We ran PBEsol on RuNi3SiGe (P-6m2) and found that its power reflection coefficient at 589 nm is 51.89 %, its refractive index n (λ = 589 nm) is 2.501, its imaginary refractive index (589 nm) is 2.922, its refractive index n (λ = 193 nm) is 2.112 and its imaginary refractive index (193 nm) is 2.481.
We ran LAK on MgTiCdGa (Pmmm) (-1.5% biaxial strain in the (010) plane, other dimensions held) and found that its power reflection coefficient at 589 nm is 47.62 %, its refractive index n (λ = 589 nm) is 3.294, its imaginary refractive index (589 nm) is 2.592, its refractive index n (λ = 193 nm) is 0.883 and its imaginary refractive index (193 nm) is 2.635.
When Au (Fm-3m) (+0.75% biaxial strain in the (111) plane) is calculated with PBEsol (remark: doubtful: two programs disagree under PBEsol), the power reflection coefficient at 589 nm is 65.92 %, the refractive index n (λ = 589 nm) is 1.034, the imaginary refractive index (589 nm) is 2.828 and the refractive index n (λ = 193 nm) is 1.620. In the lab, unstrained Au (fcc, Fm-3m) shows a refractive index of 0.179 (at 1000 nm).
We ran PBEsol on CoNi2Cu5 (C2/m) and found that its power reflection coefficient at 589 nm is 64.75 %, its refractive index n (λ = 589 nm) is 2.280, its imaginary refractive index (589 nm) is 3.888, its refractive index n (λ = 193 nm) is 1.149 and its imaginary refractive index (193 nm) is 1.873.
When V6GeSi (Pm-3) (at 6 GPa) is calculated with r2SCAN, the power reflection coefficient at 589 nm is 60.27 % and the refractive index n (λ = 193 nm) is 1.787.
We ran r2SCAN on MnBO3 (R-3c) and found that its power reflection coefficient at 589 nm is 11.70 %, its refractive index n (λ = 589 nm) is 1.833, its imaginary refractive index (589 nm) is 0.527, its refractive index n (λ = 193 nm) is 1.783 and its imaginary refractive index (193 nm) is 0.945.
When PdTe5 (C2/m) (+1% biaxial strain in the (001) plane) is calculated with PBEsol (remark: doubtful: it relaxed to a cell whose proportions differ from the given one's by over 8%), the power reflection coefficient at 589 nm is 79.78 %, the refractive index n (λ = 589 nm) is 1.851, the imaginary refractive index (589 nm) is 5.337, the refractive index n (λ = 193 nm) is 1.649 and the imaginary refractive index (193 nm) is 1.604.
When Na2MnSnSe4 (I-4) is calculated with HSE06, the power reflection coefficient at 589 nm is 23.75 %, the refractive index n (λ = 589 nm) is 2.900, the imaginary refractive index (589 nm) is 0.038, the refractive index n (λ = 193 nm) is 2.203 and the imaginary refractive index (193 nm) is 1.611.
When Ti3Pd2PtGe2Si (Amm2) is calculated with MS-B86bl, the power reflection coefficient at 589 nm is 44.61 %, the refractive index n (λ = 589 nm) is 3.502, the imaginary refractive index (589 nm) is 2.241, the refractive index n (λ = 193 nm) is 1.707 and the imaginary refractive index (193 nm) is 2.087.
When Nb4CdGaC2 (P-6m2) is calculated with r2SCAN, the power reflection coefficient at 589 nm is 43.95 %, the refractive index n (λ = 589 nm) is 3.224, the imaginary refractive index (589 nm) is 2.272, the refractive index n (λ = 193 nm) is 2.069 and the imaginary refractive index (193 nm) is 2.499.
When Ti3Co2PdSi3 (Amm2) is calculated with PBEsol, the power reflection coefficient at 589 nm is 54.51 %, the refractive index n (λ = 589 nm) is 3.366, the refractive index n (λ = 193 nm) is 1.953 and the imaginary refractive index (193 nm) is 1.994.
We ran r2SCAN on Y6RuO12 (R-3) and found that its power reflection coefficient at 589 nm is 21.28 %, its refractive index n (λ = 589 nm) is 2.487, its imaginary refractive index (589 nm) is 0.692, its refractive index n (λ = 193 nm) is 2.263 and its imaginary refractive index (193 nm) is 0.527.
We ran OFR2 on ScB3N4 (Amm2) (Imm2 order) and found that its power reflection coefficient at 589 nm is 22.20 %, its refractive index n (λ = 589 nm) is 2.778, its imaginary refractive index (589 nm) is 0.100 and its refractive index n (λ = 193 nm) is 2.424.
When AlAs2GaN4 (I-4) is calculated with PBEsol, the power reflection coefficient at 589 nm is 32.58 %, the refractive index n (λ = 589 nm) is 2.434, the imaginary refractive index (589 nm) is 1.627, the refractive index n (λ = 193 nm) is 2.065 and the imaginary refractive index (193 nm) is 2.103.
When HgO (F-43m) is calculated with r2SCAN, the power reflection coefficient at 589 nm is 20.40 %, the refractive index n (λ = 589 nm) is 2.231, the imaginary refractive index (589 nm) is 0.878, the refractive index n (λ = 193 nm) is 1.839 and the imaginary refractive index (193 nm) is 0.434. In experiments on HgO (phase not stated), the refractive index is 2.37 (at 589 nm, lower of two listed values).
When Zr2MnNi2 (Immm) is calculated with PBEsol, the power reflection coefficient at 589 nm is 60.92 %, the refractive index n (λ = 589 nm) is 3.060, the imaginary refractive index (589 nm) is 3.852, the refractive index n (λ = 193 nm) is 1.007 and the imaginary refractive index (193 nm) is 2.182.
When Bi2LaAlO6 (P4/mmm) is calculated with PBEsol, the power reflection coefficient at 589 nm is 42.42 %, the refractive index n (λ = 589 nm) is 3.818, the imaginary refractive index (589 nm) is 1.820, the refractive index n (λ = 193 nm) is 0.650 and the imaginary refractive index (193 nm) is 0.716.
When Sr3TiFe2O9 (P4/mmm) (-1.6% uniaxial strain along [110]) is calculated with PBEsol, the power reflection coefficient at 589 nm is 36.55 %, the refractive index n (λ = 589 nm) is 2.272, the imaginary refractive index (589 nm) is 1.902, the refractive index n (λ = 193 nm) is 1.522 and the imaginary refractive index (193 nm) is 0.622.
When YAuZn4 (F-43m) is calculated with PBEsol, the power reflection coefficient at 589 nm is 67.26 %, the refractive index n (λ = 589 nm) is 2.621, the imaginary refractive index (589 nm) is 4.348, the refractive index n (λ = 193 nm) is 0.938 and the imaginary refractive index (193 nm) is 2.115.
When Au3Al (I4/mmm) is calculated with r2SCAN+rVV10, the power reflection coefficient at 589 nm is 67.71 %, the refractive index n (λ = 589 nm) is 1.921, the imaginary refractive index (589 nm) is 3.907, the refractive index n (λ = 193 nm) is 1.636 and the imaginary refractive index (193 nm) is 1.483.
When NbW4Mo5 (P4/mmm) is calculated with r2SCAN (remark: doubtful: two programs disagree under PBEsol), the power reflection coefficient at 589 nm is 55.49 %, the refractive index n (λ = 589 nm) is 3.638, the imaginary refractive index (589 nm) is 3.344 and the imaginary refractive index (193 nm) is 3.369.
We ran G0W0+BSE on Si2PN3 (P2_1) and found that its power reflection coefficient at 589 nm is 21.55 % and its refractive index n (λ = 589 nm) is 2.733.
We ran LAK on Sn2BiSbTe5 (P1) (P1 order with 67% unlike pairs) and found that its power reflection coefficient at 589 nm is 60.15 %, its refractive index n (λ = 589 nm) is 3.689, its imaginary refractive index (589 nm) is 3.879, its refractive index n (λ = 193 nm) is 1.353 and its imaginary refractive index (193 nm) is 1.260.
We ran PBEsol on Rb2MoF6 (P-3m1) (on the lattice of Cs2MoF6) and found that its power reflection coefficient at 589 nm is 5.290 %, its refractive index n (λ = 589 nm) is 1.597, its imaginary refractive index (589 nm) is 0.000, its refractive index n (λ = 193 nm) is 1.292 and its imaginary refractive index (193 nm) is 0.836.
When Ca2In3MnS8 (R-3m) is calculated with PBEsol, the power reflection coefficient at 589 nm is 24.12 %, the refractive index n (λ = 589 nm) is 2.813, the imaginary refractive index (589 nm) is 0.540, the refractive index n (λ = 193 nm) is 1.748 and the imaginary refractive index (193 nm) is 1.923.
When AuAg2Te2 (C2/m) (-1.2% biaxial strain in the (010) plane) is calculated with PBEsol, the power reflection coefficient at 589 nm is 56.02 %, the refractive index n (λ = 589 nm) is 2.666, the imaginary refractive index (589 nm) is 3.288, the refractive index n (λ = 193 nm) is 1.193 and the imaginary refractive index (193 nm) is 1.800.
When CaBi2NbO6 (R3) is calculated with MVS, the power reflection coefficient at 589 nm is 14.67 %, the refractive index n (λ = 589 nm) is 2.057, the imaginary refractive index (589 nm) is 0.545, the refractive index n (λ = 193 nm) is 2.339 and the imaginary refractive index (193 nm) is 1.607.
When ordered Mg0.5Cd0.5B2 (Fmmm) is calculated with PBEsol, the power reflection coefficient at 589 nm is 69.08 %, the refractive index n (λ = 589 nm) is 1.017, the imaginary refractive index (589 nm) is 3.015, the refractive index n (λ = 193 nm) is 3.137 and the imaginary refractive index (193 nm) is 1.592.
When MoB-type WB (+4.5% uniaxial strain along [100]) is calculated with PBEsol, the power reflection coefficient at 589 nm is 61.17 %, the refractive index n (λ = 589 nm) is 3.446, the imaginary refractive index (589 nm) is 3.967, the refractive index n (λ = 193 nm) is 2.181 and the imaginary refractive index (193 nm) is 2.574.
We ran r2SCAN on Sn5S2SeTe2 (I4mm) and found that its power reflection coefficient at 589 nm is 56.64 %, its refractive index n (λ = 589 nm) is 4.111, its imaginary refractive index (589 nm) is 3.435, its refractive index n (λ = 193 nm) is 1.134 and its imaginary refractive index (193 nm) is 1.969.
When Ti3Rh2Cu2Al (Pmm2) (+2.4% biaxial strain in the (001) plane) is calculated with r2SCAN, the power reflection coefficient at 589 nm is 51.16 %, the refractive index n (λ = 589 nm) is 3.323, the imaginary refractive index (589 nm) is 2.920, the refractive index n (λ = 193 nm) is 1.237 and the imaginary refractive index (193 nm) is 2.185.
When Mg3IrO6 (R-3) (+2% biaxial strain in the (0001) plane, other dimensions held) is calculated with OFR2, the power reflection coefficient at 589 nm is 31.14 %, the refractive index n (λ = 589 nm) is 1.379, the imaginary refractive index (589 nm) is 1.533, the refractive index n (λ = 193 nm) is 1.737 and the imaginary refractive index (193 nm) is 1.296.